Computed values

| formula | symmetry | functional | average Re-site bond length (6 nearest neighbors) [Å] |
|---|---|---|---|
| Re2S3Te | Pm | r²SCAN+D3(BJ) | 2.478 |
| ordered ReS1.2Se0.8 | Cm | r²SCAN+D3(BJ) | 2.447 |
| LiReCl6 | C2/m | rVV10 | 2.347 |